Simulation summary

crystal; method; net moment [μB/atom]
FeOCl-type zirconium nitride iodide; r2SCAN+rVV10; 0.00